crystal & symmetry & method & result \\
\hline
Sc6PtBi2 & P-62m & r2SCAN & Bi 6p orbital occupancy per atom 4.0; occupied Bi 6p band centre relative to E_F -3.34 eV \\
Pd2Cu2As & C2/c & r2SCAN & Pd 4d orbital occupancy per atom 9.3; occupied Pd 4d band centre relative to E_F -3.18 eV; Cu 3d orbital occupancy per atom 9.7; occupied Cu 3d band centre relative to E_F -2.90 eV; As 4s orbital occupancy per atom 1.7; occupied As 4s band centre relative to E_F -11.91 eV \\
WMnP2 & P6_3/mmc & r2SCAN & W 5d orbital occupancy per atom 5.2; occupied W 5d band centre relative to E_F -3.62 eV; Mn 3d orbital occupancy per atom 5.8; occupied Mn 3d band centre relative to E_F -2.79 eV; P 3p orbital occupancy per atom 3.7; occupied P 3p band centre relative to E_F -4.80 eV \\
Sc2CrAuC & P4/mmm & r2SCAN & C 2p orbital occupancy per atom 3.5; occupied C 2p band centre relative to E_F -3.20 eV \\
Ti2VB4 & Immm & r2SCAN & Ti 3d orbital occupancy per atom 2.9; occupied Ti 3d band centre relative to E_F -1.94 eV; V 3d orbital occupancy per atom 3.8; occupied V 3d band centre relative to E_F -2.69 eV; B 2p orbital occupancy per atom 2.6; occupied B 2p band centre relative to E_F -4.56 eV \\
Ni2(SeO3)F2 & Pnma & r2SCAN+U & F 2p orbital occupancy per atom 5.7; barycentre of the filled part of the F 2p band referenced to the valence band edge E_v -3.91 eV \\
C8H15N3O3S & P-1 & r2SCAN+rVV10 & C 2p orbital occupancy per atom 2.9; barycentre of the filled part of the C 2p band referenced to the valence band edge E_v -4.98 eV; H 1s orbital occupancy per atom 0.7; barycentre of the filled part of the H 1s band referenced to the valence band edge E_v -5.51 eV; O 2p orbital occupancy per atom 4.5; barycentre of the filled part of the O 2p band referenced to the valence band edge E_v -3.70 eV \\
C5H4CdN2O5 & P2_1/c & r2SCAN+rVV10 & Cd 4d orbital occupancy per atom 10; barycentre of the filled part of the Cd 4d band referenced to the valence band edge E_v -6.37 eV; C 2p orbital occupancy per atom 2.3; barycentre of the filled part of the C 2p band referenced to the valence band edge E_v -5.72 eV; O 2p orbital occupancy per atom 4.8; barycentre of the filled part of the O 2p band referenced to the valence band edge E_v -3.36 eV \\
Ba2Sr3CaS6 & C2/m & r2SCAN+rVV10 & Ba 5p orbital occupancy per atom 6.0; barycentre of the filled part of the Ba 5p band referenced to the valence band edge E_v -11.40 eV; S 3p orbital occupancy per atom 5.5; barycentre of the filled part of the S 3p band referenced to the valence band edge E_v -1.01 eV \\
Lu3Y5O12 & P1 & r2SCAN & Lu 5d orbital occupancy per atom 1.2; barycentre of the filled part of the Lu 5d band referenced to the valence band edge E_v -2.25 eV; Lu 4f orbital occupancy per atom 14; barycentre of the filled part of the Lu 4f band referenced to the valence band edge E_v -1.46 eV; Y 4d orbital occupancy per atom 1.2; barycentre of the filled part of the Y 4d band referenced to the valence band edge E_v -2.25 eV \\
ScMnGa & Imma & r2SCAN & Ga 4p orbital occupancy per atom 2.8; occupied Ga 4p band centre relative to E_F -2.87 eV \\
CdSbO2I & P2_1/m & r2SCAN & Cd 4d orbital occupancy per atom 10; barycentre of the filled part of the Cd 4d band referenced to the valence band edge E_v -8.16 eV; Sb 5s orbital occupancy per atom 1.6; barycentre of the filled part of the Sb 5s band referenced to the valence band edge E_v -6.83 eV; Sb 5p orbital occupancy per atom 1.6; barycentre of the filled part of the Sb 5p band referenced to the valence band edge E_v -4.18 eV \\
Sr3Ce2ThAs6 & C2/m & r2SCAN+rVV10 & Ce 5d orbital occupancy per atom 2.2; Ce 4f orbital occupancy per atom 1.0; barycentre of the filled part of the Ce 4f band referenced to the valence band edge E_v -0.50 eV; Th 6d orbital occupancy per atom 2.5; Th 5f orbital occupancy per atom 0.5; barycentre of the filled part of the Th 5f band referenced to the valence band edge E_v -0.76 eV \\
Ba2RhCu & R3m & r2SCAN+rVV10 & Ba 5p orbital occupancy per atom 6.0; occupied Ba 5p band centre relative to E_F -13.87 eV; Rh 4d orbital occupancy per atom 8.9; occupied Rh 4d band centre relative to E_F -1.76 eV; Cu 3d orbital occupancy per atom 9.8; occupied Cu 3d band centre relative to E_F -2.82 eV \\
V4O7F5 & C2 & r2SCAN+U & V 3d orbital occupancy per atom 2.8; occupied V 3d band centre relative to E_F -5.34 eV; O 2p orbital occupancy per atom 4.6; occupied O 2p band centre relative to E_F -4.41 eV; F 2p orbital occupancy per atom 5.6; occupied F 2p band centre relative to E_F -5.24 eV \\
Sr3Ce2PuN6 & C2/m & r2SCAN & Pu 5f orbital occupancy per atom 4.9; barycentre of the filled part of the Pu 5f band referenced to the valence band edge E_v -1.14 eV; N 2p orbital occupancy per atom 4.2; barycentre of the filled part of the N 2p band referenced to the valence band edge E_v -1.91 eV \\